Compound & Symmetry & Case & Method & Remark & Result \\
\hline
amorphous InGaZnO4 (cooled at 270 K/ps) & - & O atom (bonded to 2 In and 1 Ga; 3.56 Å from the defect) at interstitial H (charge -1; as a hydroxyl; nearest metals Zn at 2.6 Å, In at 2.6 Å, In at 2.7 Å, Ga at 3.0 Å and In at 3.4 Å) & LAK on r2SCAN geometries & such values missed their lab check; a learned potential made the glass; metals trap two of the electrons, and in HSE06 such forms are almost never as stable as charge +1 & ¹⁷O quadrupole coupling C_Q (eQV_zz/h) 5.15 MHz \\
zinc-blende AlP & F-43m & Zn on Al's site, charge -1 & r2SCAN meta-GGA & - & Zn off-site displacement Δr 0.00 Å \\
rutile germanium dioxide & No. 136 & P incorporated on the Ge sublattice, in the q = +1 charge state & HSE06 hybrid DFT & - & P–O distance to the 4 nearest O neighbors 1.72 Å; radial force constant k_r between P and each of its 4 nearest O neighbours 5.0 eV/Å²; interatomic distance r between P and its 5th–6th closest O atoms 1.78 Å; bond-stretching force constant k between P and its 5th through 6th closest O atoms -0.5 eV/Å² \\
Cl at the Ir(111)/TiN(001) coincidence interface & - & substituting on the most open Ir site, one solute atom per 1.02 nm², matched at 16:11 surface cells, rotated by 4.3°, TiN strained by 3.6% and 0.3% & r2SCAN meta-GGA & not checked against measurements; an idealized interface, with no sites tried inside the TiN & energy change on moving the solute from a substitutional site in bulk Ir to the segregation site -1.35 eV \\
a-In-Zn-O (cation ratio In:Zn = 2:1) & - & interstitial H (charge 0; as H on metal; nearest metals Zn at 1.7 Å, In at 2.1 Å, Zn at 3.0 Å, Zn at 3.3 Å and In at 3.4 Å) & LAK on r2SCAN geometries & not checked against measurements; a learned potential made the glass; the structure isn't a minimum in HSE06; this form is never the stable one in HSE06 & overall ESR hyperfine broadening from In, Ga and H nuclei (standard deviation σ) 25.9 mT; standard deviation σ of the entire In, Ga and H hyperfine pattern in ESR after removing the nucleus with the largest contribution 14.6 mT; unpaired-spin participation ratio relative to the cell size (about 170 atoms) 0.044 \\
substrate-free ZrO₂ film with a thickness of 3 cation layers, cut parallel to the (001) plane of the polar Pca21 crystal & - & c-axis polarization, per 27 Å² cell: 1 extra F⁻ on the positive side, 1 F in place of O on the negative side & one-shot HSE06 on r2SCAN+rVV10 orbitals and geometries & not checked against measurements; rough, as the bare film leaves this phase & surface charge-pair formation energy E_f with respect to the clean film (per pair, HF in, H₂O out, favorable if negative) -1.086 eV \\
clean Ru(0001) surface & - & MoO2Cl2 adsorbed on a full inhibitor layer of ethanol (bound by EtOH → C2H5O* + ½ H2; 5.7 per nm²), 1.57 nm² supercell & transition-state theory on rev-vdW-DF2//r2SCAN+rVV10 & not checked against measurements; the adsorbed precursor is ionized, so this holds only at about one per cell; with estimated vibrations & E_a(molecular desorption, 400 °C) in the Arrhenius rate law 0.50 eV; lg(k_des/s⁻¹), molecular desorption, T = 250 °C 11.6; lg(k_des/s⁻¹), molecular desorption, T = 400 °C 12.7 \\
1.56 at.% Pb-substituted Si (Fd-3m, impurity density 7.7×10²⁰ cm⁻³) & - & periodic charge-neutral doping, pristine r2SCAN lattice constants, SOC not included & HSE06 on r2SCAN geometries & not checked against measurements & energy shift of the top of the valence band on doping, with the cores of the host atoms lined up 0.071 eV; unfolded spectral weight of the valence band maximum 94 %; Pb share of the VB edge 5.5 %; shift of the conduction band minimum on doping, referenced to the host atomic cores -0.008 eV; Bloch character retained by the conduction band edge 97 %; Pb-projected weight of the conduction-band edge 2.7 % \\
pre-reaction complex of the gas-phase silylation CuI + Si₂H₆ → Cu(SiH₃) + SiH₃I & - & singlet state & ωB97X-D3(BJ) & - & S_rel (298 K, 1 bar, separated reactants as zero) -132.1 J/(mol K); r_Cu–H (extra reactant–reactant bond) 1.63 Å; bond order (Mayer) of the additional Cu···H bonding interaction between the reactants 0.36; sum of Hirshfeld charges on the atoms of the first reactant -0.08 e \\
otherwise H-covered Si(110) & - & band of the Si-H stretch of SiH3 bonded to Si (one mode per cell) at the reacting site after the step SiH3Cl(g) → SiH3* + Cl* (at two bonded surface atoms (bare Si and bare Si)), 1.3 nm² cell & rev-vdW-DF2 & not checked against measurements; the product may have lower forms & IR intensity per cell with the field normal to the surface 0.0 km/mol \\
interstitial H at the coincidence interface of Si-terminated CoSi2(111) with N-terminated WC-type TaN(0001) & - & one solute atom per 0.86 nm², matched at 7:12 surface cells, rotated by 10.9°, TaN strained by -2.2% and -2.2% & DFT (PBEsol) & the same calculation in r2SCAN missed its lab check; an idealized interface, with no sites tried inside the TaN; a lower structure may exist; the clean interface may be only metastable; the conductor would break within itself first; the fracture surfaces are metastable & Δ(2γ_int) per solute atom in the Rice-Wang model, solute on the CoSi₂ fracture surface (negative = embrittling) -0.51 eV \\
MoAl₄ & No. 8 & structure optimized with r2SCAN, axes chosen so that b > a > c & DFT (PBEsol) & - & ⟨v_F⟩ 2.76 ×10⁵ m/s \\